Calculations on a regular bond between Sn and Al near the interface of amorphous Al2O3 on (001) SnO (d_int = 0.7 Å in SnO (interface #1), 1NN shell: 1 Al, 4 O) with r²SCAN+rVV10 (remark: one site in one model; shallow levels aren't counted) yield a q (E_VBM ≤ E_F ≤ E_CBM, SnO) of 0.00 e.